Crystal, Symmetry, Theory, Remark, Result
Ti2NbCN2, "I4mm, #107", r²SCAN, -, ρ0λ along c 21.37 10⁻¹⁶ Ω m²
TaW2, "I4/mmm, #139", GGA-PBEsol, without LO-TO splitting, highest Γ-point phonon frequency 210 cm⁻¹